Simulation summary

Within HSE06-D3(BJ)//r²SCAN+rVV10 with a ωB97M-V cluster correction, the reaction SnCl2(g) + H* → SnHCl2* (insertion in a surface bond) at a surface Ge atom on Ge(110)-H surface (1.36 nm² cell) (remark: not checked against measurements) is found to have an activation barrier from the adsorbed state of 1.58 eV, a ΔETS with reactants at infinite separation as reference of 0.90 eV and a ΔE‡_rev of 1.64 eV.

atomic bromine adsorbed as a layer on N/Ti-terminated TiN(100) (1.07 nm² cell) was studied in r²SCAN+rVV10//rev-vdW-DF2 (remark: not checked against measurements), where its average formation energy per adsorbed species at 0.9 per square nanometre, relative to Br2 in the gas phase equals -2.60 eV, its average formation energy per adsorbed species at 1.9 per square nanometre, relative to Br2 in the gas phase equals -2.49 eV, its average formation energy per adsorbed species at 2.8 per square nanometre, relative to Br2 in the gas phase equals -2.41 eV, its average formation energy per adsorbed species at 3.7 per square nanometre, relative to Br2 in the gas phase equals -2.35 eV, its average formation energy per adsorbed species at 5.6 per square nanometre, relative to Br2 in the gas phase equals -2.23 eV and its average formation energy per adsorbed species at 6.5 per square nanometre, relative to Br2 in the gas phase equals -2.13 eV.

Within a collision-limit estimate on ωB97M(2)//PBE0-D3(BJ), the gas-phase reaction BMe2(acac) → BMe2 + acac (acac: acetylacetonato) (remark: not checked against measurements) is found to have a log₁₀ of the upper-bound high-pressure-limit rate coefficient in s⁻¹ at 200 °C of -39.5, a log₁₀ of the upper-bound high-pressure-limit rate coefficient in s⁻¹ at 300 °C of -28.9 and a log₁₀ of the upper-bound high-pressure-limit rate coefficient in s⁻¹ at 400 °C of -21.4.

the gas-phase reaction SiCl3(O2CH) → SiHCl3 + CO2 was studied in transition-state theory on PBE0-D3(BJ) (remark: not checked against measurements), where its log10 of the high-pressure-limit rate constant in s⁻¹ at 200 °C equals -11.8, its log10 of the high-pressure-limit rate constant in s⁻¹ at 300 °C equals -7.4 and its log10 of the high-pressure-limit rate constant in s⁻¹ at 400 °C equals -4.4.

imidazole adsorbed on β-Si3N4(0001) with 6.0 F and 6.0 NH per nm² (coverage 0.67 per nm², intact) was studied in r²SCAN+rVV10, where its shortest adsorbate-surface C(ads)···H(surf) contact (non-bonded) equals 2.47 Å.

Within DD-PBE0, O_i defect in amorphous In-Ga oxide, cation ratio In:Ga = 2:1 (at a site where it rests at charge 0 as a peroxide ion, with O bonded to In at 2.15 Å, In at 2.15 Å, and O bonded to Ga at 1.93 Å, In at 2.30 Å) (remark: a learned potential made the glass; not checked against measurements, and a related check on crystals missed; a single hole may be bound too weakly; one site in one model) is found to have an Ec − ε(0/−1) of 0.29 eV, an Ec − ε(−1/−2) of 1.42 eV, an ε(0/−1) − Ev of 3.02 eV and an ε(−1/−2) − Ev of 1.90 eV.

The reaction Si-N + H2O → Si-OH + H-N of one molecule with one Si-N bond in non-crystalline Hf2Si2O5N2 (at one 1.7 Å bond picked as typical, with the attacked Si bonded to 2 O and 2 N, and the leaving N to 3 Si at angles of 122° and 123° to the bond, at the transition state) was studied in r²SCAN+rVV10 (remark: a learned potential made the glass; other bonds change too; the highest of 2 saddles; the attacked bond doesn't fully break; a higher saddle may lie on the way), where its net Bader charge of the silicon atom under attack equals 3.15 e, its Bader effective charge of the departing N atom equals -2.10 e, its Bader charge q of the O from the incoming molecule equals -1.34 e and its QTAIM charge of the transferred H atom equals 0.50 e.

The removal of one surface atom as AlI2(g) on initially clean Al(111) after adsorption of 7.3 I atoms per nm² (0.83 nm² cell) was studied in rev-vdW-DF2//r²SCAN+rVV10 (remark: not checked against measurements; a rebuilt layer, which a real surface needn't reach; an upper bound), where its energy of removal at the most favourable site found, using surface ligands where any are needed equals 2.08 eV.